Calculated properties

| formula | system | method | remark | Eb(H) referenced to H interstitial 3.5 Å inside a-HfO2, bound > 0, EF = EC of a-La2O3 [eV] |
|---|---|---|---|---|
| an O vacancy with added H near the interface of amorphous La2O3 on amorphous HfO2 | 0.5 Å into the amorphous HfO2 from interface 1 | DFT-r2SCAN | one site in one model; not checked against measurements | -0.06 |